r2SCAN predicts that the (100) surface of Hf2TaNbGe2 in Immm (7.6 Å film) has an average DOS within approximately ±0.2 eV of the Fermi level of 1.002 states/eV per atom.
HSE06 gives the (101) surface of BaSr2Fe2O6 in I4/mmm (3.8 Å film) (remark: not the ground state; doubtful: this k-mesh is coarse for a metal) an electron affinity χ of 1.91 eV.
r2SCAN gives the (10-10) surface of InNiF6 in R-3 (4.4 Å film) a VBM depth below vacuum of 9.76 eV.
LDA+U+SOC gives the (0001) 1T-Li2NiO2 surface (9.9 Å film) (remark: doubtful: it includes the strain energy of another functional's geometry) a surface formation energy of 0.57 J/m^2.
HSE06 predicts that CdHgGeSiP4 in I-4 has a calculated energy band gap of 1.79 eV.
r2SCANh gives AgAuIn2O4 in No. 10 an energy relative to the composition-weighted average of AgInO2 and AuInO2 in their R-3m forms of -15.13 meV/atom.
PET-MAD-S 1.6 (machine-learned potential) gives a neutral Ag-on-Pb antisite in AgCl6Cs2Pb in No. 87 (40-atom cell, from the pure elements) a ΔEf of 2.41 eV.
r2SCAN predicts that a (110) film of TaNbCrRu (about 11 Å thick, with Mn for the outermost Cr) (remark: doubtful) has an average DOS within approximately ±0.2 eV of the Fermi level of 0.706 states/eV per atom.